Computed values

| Compound | Case | Theory | Remark | ΔγGB (specific resistance change from the clean GB) [fΩ m²] | RA product [fΩ m²] | Electron reflection coefficient R (mean) [%] | Landauer G/A [×10¹⁵ S/m²] |
|---|---|---|---|---|---|---|---|
| Si at the Σ7 (321)[-111] symmetric tilt grain boundary in bcc Mo | substituting for Mo, 2.69 solute atoms per nm² | LAK + Landauer transport | the same calculation in r2SCAN missed its lab check on pure metals' clean boundaries; the solute changed the boundary's structure; may not be converged | 0.378 | 1.18 | 57.5 | 0.4871 |
| Ti solute at the Σ9 (221)[1-10] STGB in fcc Cu | sitting substitutionally on Cu positions, solute excess counted as 1.3 solute atoms per nm² | PBEsol + Landauer transport | the same calculation in r2SCAN missed its lab check on pure metals' clean boundaries; may not be converged | 0.156 | 0.402 | 31.4 | 0.7817 |
| N-doped (11-21)[1-100] symmetric tilt grain boundary in hcp Ru | solute in interstitial positions, 4.77 per nm² of boundary area | LAK + Landauer transport | the same calculation in r2SCAN missed its lab check on pure metals' clean boundaries; the solute changed the boundary's structure; may not be converged | 0.159 | 0.557 | 46.7 | 0.8386 |